DFT results

With hybrid DFT (HSE06), we obtain for a Zn vacancy with added H near the interface of amorphous HfO2 on amorphous InGaZn4O7 (2.2 Å into the amorphous InGaZn4O7 from interface 1) (remark: one site in one model; includes a wider rearrangement of the stack; the passivant doesn't stay bonded at the defect; its depth differs with its charge; not checked against measurements) a binding energy (positive if bound) relative to interstitial H 5.8 Å into the amorphous InGaZn4O7, Fermi level at the CBM of amorphous InGaZn4O7 of 0.87 eV.